DFT results

α-cristobalite SiO2(101) with 4.9 F per nm², etch step (*O)SiF3 + FNO(g) → *ONO + SiF4(g) (FNO breaking the last Si-O back bond; once the site has reacted with 2 HF), 1.63 nm² cell; transition-state theory on rev-vdW-DF2//r2SCAN+rVV10 (remark: r2SCAN+rVV10 missed its lab check on barriers; a lower path may exist); log10 of the elementary-step rate per free surface site in s⁻¹ from the gas at p = 1 Torr and T = 25 °C -4.5; log10 of the elementary-step rate per free surface site in s⁻¹ from the gas at p = 1 Torr and T = 250 °C -2.4; log10 of the elementary-step rate per free surface site in s⁻¹ from the gas at p = 1 Torr and T = 600 °C -1.2; log base 10 of the per-second reaction rate constant of the adsorbed species at 25 °C -0.8; log base 10 of the per-second reaction rate constant of the adsorbed species at 250 °C 4.2; log base 10 of the per-second reaction rate constant of the adsorbed species at 600 °C 6.9
a-InGaZnO4 (low density, 5.53 g/cc), O atom (of a hydroxyl; neighbours Ga at 1.95 Å (which has 4 O), Ga at 2.17 Å (5 O), Zn at 2.20 Å (5 O); H at 0.976 Å; 0.98 Å from the defect) at interstitial H (charge +1; as a hydroxyl; nearest metals Ga at 2.4 Å, Ga at 2.6 Å, Zn at 2.6 Å, Zn at 2.9 Å and Ga at 3.0 Å); r²SCAN (remark: not checked against measurements; a learned potential made the glass; without the cell's charged background, about 0.2 eV higher per unit of positive charge; with the core hole its sign may differ); initial-state O 1s binding energy relative to the average for oxygen in the defect-free film 1.37 eV; O 1s binding energy shift without final-state effects, relative to the same atom in the absence of the defect 1.73 eV
amorphous In-Ga-Zn oxide (In:Ga:Zn = 1:4:1), O atom (bonded to 3 Ga at 1.85 to 1.97 Å), defect-free, quenched sample 2; r²SCAN (remark: such values missed their lab check; a learned potential made the glass); C_Q(¹⁷O) 5.55 MHz; EFG asymmetry parameter η 0.51
gas-phase fragmentation [Mo(CO)5(PF3)]⁺ → [Mo(CO)5]⁺ + PF3; ωB97M-V//ωB97X-D3(BJ) (remark: not checked against measurements; far from the other functionals); dissociation energy (T = 0 K) 1.40 eV
amorphous In-Ga-Zn-O (In:Ga:Zn = 1:3:2), Zn atom (bonded to 4 O; to 5 O without the defect; 1.72 Å from the defect) at an O vacancy (charge +2; the missing O was bonded to 1 In, 1 Ga and 1 Zn; nearest metals Zn at 1.7 Å, Ga at 2.0 Å, In at 2.3 Å, Ga at 2.6 Å and Ga at 2.8 Å); HSE06 on r2SCAN geometries (remark: such values missed their lab check; a learned potential made the glass); ⁶⁷Zn NMR quadrupolar coupling parameter C_Q -18.4 MHz
free-standing ZrO2 slab (parent phase: tetragonal P42/nmc, orientation: (100), cation layers: 8), planes indexed using lattice constants 3.6, 3.6, 5.2 Å, after adsorption of 3 H2O on each face of the 37 Å² cell; r2SCAN+rVV10 (remark: not checked against measurements); layer-averaged bond length for cation layer 1 (layer 1 outermost, both faces averaged) 2.125 angstrom; layer-averaged bond length for cation layer 2 (layer 1 outermost, both faces averaged) 2.170 angstrom; layer-averaged bond length for cation layer 3 (layer 1 outermost, both faces averaged) 2.154 angstrom; layer-averaged bond length for cation layer 4 (layer 1 outermost, both faces averaged) 2.158 angstrom
H2S on hydroxylated β-Ga2O3(010) carrying 5.8 on-top and 5.8 bridging OH groups per square nanometre, 0.73 intact molecules per nm²; RPBE-D3//r2SCAN+rVV10 (remark: not checked against measurements); E_ads (negative for stable adsorption) -0.52 eV
AlNi in No. 221, step running parallel to [011] on Al-terminated (100) terraces, step of single-layer height, not reconstructed, (6 -1 1) vicinal model, terrace width = 12.2 Å, energetically preferred edge termination (PBEsol, midpoint chemical potentials), lowest edge coordination number 7 at Al, step excess ΔN_Al = −1 per period with respect to bulk and terraces; LDA on rescaled PBEsol geometries (remark: such dipoles came out smaller than the few measured ones); step dipole moment per repeat unit (positive when it reduces the work function) -0.195 D
amorphous Si46N32C26H28 (SiCN:H, [H] = 21 at.%), reaction Si-C + HF → Si-F + H-C of one molecule with one Si-C bond, at one typical 1.88 Å bond of the attacked SiC4 unit, leaving-group C attached to 1 H and 3 Si, its other bonds at 92°, 113° and 137° to this one; PBE0-D3(BJ) on r2SCAN+rVV10 geometries (remark: barely checked against measurements; the glass is a bond-switching model; this glass's gap and easiest reactions may be those of defects; probably about 0.2 eV too low, to judge by coupled cluster on molecules; the highest of 2 saddles); ΔE‡ (relative to the separated gas molecule and glass) 0.98 eV; transition-state energy above the molecule's lowest state beside the bond 1.02 eV
Nb adatom on a free-standing 1T-PtS2 monolayer containing a single top-layer S vacancy; RPBE on r2SCAN+rVV10 geometries (remark: the same calculation in r2SCAN+rVV10 missed its lab check); energy of the transition state for crossing the sheet, with the free atom as zero -4.25 eV
wurtzite GaN with Li on 12.5% of the cation sites and Si on 25% of the cation sites, stress-free, one quasi-random Ga30Si12Li6N48 cell, single domain; r2SCAN+rVV10 (remark: not checked against measurements); e33 piezoelectric coefficient 0.78 C/m²; e31 piezoelectric coefficient -0.37 C/m²; e15 piezoelectric coefficient -0.25 C/m²; effective e31 of a clamped film -0.56 C/m²
RhH(CO)3⁻ formation through loss of neutral CO in DEA to gaseous RhH(CO)4; PBE0-D3(BJ)//ωB97X-D3(BJ) (remark: not checked against measurements); 0 K thermochemical limit for the reaction -0.39 eV
the aqueous cleavage of the Si-N bond of Si(NH2)3-NH2 (a cluster model of silicon nitride) by H2F3⁻, 3 further explicit waters, etchant at 1 mol/L, associative path; r2SCAN-D4/SMD//B3LYP-D4 (remark: this method missed its lab check; the change with temperature is unreliable; ωB97M-V's Si-N barriers are far below those from measured etch rates); log10 k (Eyring, per bond, k in s⁻¹, 80 °C, 1 M etchant) 9.5
the transition state of the gas-phase ligand exchange MoO2Br2 + Al(CH3)3 → MoO2(CH3)Br + Al(CH3)2Br, singlet path; ωB97X-D3(BJ); d(Mo–Br) of the breaking bond 2.37 angstrom; Mayer bond index of the breaking Mo···Br bond 1.11; d(Al–C) of the breaking bond 2.00 angstrom; Mayer bond index of the breaking Al···C bond 0.90; incipient Mo–C bond distance 3.12 angstrom; Mayer bond order between the bond-forming Mo and C atoms 0.18
free pair of neutral lanthanum and mercury atoms, spin-polarized (unrestricted), lowest state found; scalar-relativistic r2SCAN; number of spin-up minus spin-down electrons with the atoms 0.4 Å apart 1; number of spin-up minus spin-down electrons with the atoms 0.45 Å apart 1; number of spin-up minus spin-down electrons with the atoms 0.5 Å apart 1; number of spin-up minus spin-down electrons with the atoms 0.6 Å apart 1; number of spin-up minus spin-down electrons with the atoms 0.7 Å apart 3; number of spin-up minus spin-down electrons with the atoms 0.8 Å apart 3
H-precovered GaN(0001), reaction H(g) + H* → H2(g) (abstraction by a radical) at a surface Ga atom, H adatoms at 0.75 per surface atom, 1.05 nm² cell; ωB97M-V//r2SCAN+rVV10 (remark: r2SCAN+rVV10 missed its lab check on barriers; no saddle was found); overall activation energy, largest rise from any state to a later one, with desorption included 0.26 eV